compound, case, method, remark, a_iso(²⁷Al) [MHz], axial hyperfine coupling constant b of ²⁷Al with A∥ = a + 2b [MHz]
α-Al2O3, "F-vacancy pair (F(O)–Vac(Al)), charge 0, spin 1, about C1 symmetry, nucleus: Al with 6 O at 1.85 to 1.99 Å, 1.86 Å from the atom with the most spin", DD-PBE0 on HSE06 geometries, the isotropic part lacks core polarization, -10.2, 0.71